Simulation summary

crystal, case, method, remark, "O 1s binding energy (referenced to the vacuum level of the adsorbate-free surface, calibrated to one measured line) [eV]", XPS chemical shift of O 1s from the substrate component [eV]
α-cristobalite SiO₂(101) slab with single (Q3) silanols at a coverage of 4.9 nm⁻², "surface O atom (bonded to H and Si, and to Al of the adsorbate; donating an H bond to O; 0.1 Å below the adsorbate-free surface's top heavy atom) beside the adsorbed product of the step O-H* + AlMe2Cl → O-AlMeCl* + CH4, adsorbed at an areal density of 0.61/nm²", PBEsol ΔSCF on r2SCAN+rVV10 geometries, "its lab check passed, but had no case like this; the product may have lower forms", 539.89, 1.94